Simulation summary

PBEsol+U gives Ba5SrTi4O14 (space group Amm2) (under an applied pressure of 4.5 GPa) a calculated smallest direct gap of 2.281 eV.

MACE-MPA-0 (machine-learned potential) predicts that ZrSeTe (space group I212121) has a volume of 43 Å³/atom.